[DFT (PBEsol)] MoSSe (Pnma): bulk modulus = 124 GPa
[DFT (PBEsol)] tetragonal MoCu₄Al₃ (#123): bulk modulus = 155 GPa
[PET-OMat-S (machine-learned potential)] Ba3SrCa4Sb4 (Amm2): bulk modulus = 29 GPa
[PET-OMAD-S (machine-learned potential)] tetragonal SrCu₂SiAs (#107): bulk modulus = 82 GPa
[DFT (PBEsol)] cubic PtGe₂ (#225): bulk modulus = 131 GPa
[DFT (PBEsol)] V3Pd2 (I4/mmm): bulk modulus = 200 GPa
[DFT-LDA] cubic HfCo₃B (#221): bulk modulus = 256 GPa
[MACE-MPA-0 (machine-learned potential)] tetragonal RhAg₄ (#87): bulk modulus = 102 GPa
[DFT (PBEsol)] monoclinic CsRb₅Au₂Br₄ (#12): bulk modulus = 12 GPa
[PET-MAD-S 1.6+D3(BJ) (machine-learned potential)] triclinic Li₂CaMgBr₅Cl (#1): bulk modulus = 29 GPa
[DFT (PBEsol)] tetragonal BaSr₂CaO₄ (#123): bulk modulus = 92 GPa
[MACE-MPA-0+D3(BJ) (machine-learned potential)] K2BaCd2O4 (C2/m): bulk modulus = 44 GPa